{"compound": "MnP-type NiGe", "system": "(011) slab", "method": "PET-MAD, on structures that it relaxed and DFT didn't", "remark": "on (011), S next to Ni, H to Ge", "MLIP activation barrier Ea for dissociation of adsorbed H2S at MLIP-optimized geometries [eV]": 0.28, "transition-state energy for H2S dissociation (MLIP energies and geometries) [eV]": -0.24}